MnCu4Au3 in Pmma was studied in DFT (r2SCAN), where its formation enthalpy equals -0.1 eV atom⁻¹.
Se<sub>5</sub>Tl<sub>2</sub>U<sub>2</sub> in Cmce, #64 was studied in r2SCAN+rVV10 shifted to the HSE06 gap, where its theoretical absorption edge offset above E<sub>g</sub> equals 0.32 eV, its direct absorption edge (α = 10 μm⁻¹) equals 1.85 eV, its direct absorption coefficient at 589 nm equals 19 per μm and its ideal PCE at 0.5 μm absorber thickness (direct transitions only) equals 23.7 %.
Within DFT (r2SCAN), B<sub>2</sub>CuRh<sub>5</sub>Y<sub>2</sub> in P4/mbm, #127 is found to have an average QTAIM charge of Y of 1.69 e, an average QTAIM charge of Rh of -0.60 e, an average QTAIM charge of Cu of -0.01 e and an average QTAIM charge of B of -0.18 e.
AuMg<sub>2</sub>Pd<sub>5</sub> in I4/mmm, #139 was studied in DFT (r2SCAN), where its average QTAIM charge of Mg equals 1.63 e, its average QTAIM charge of Pd equals -0.52 e and its average QTAIM charge of Au equals -0.67 e.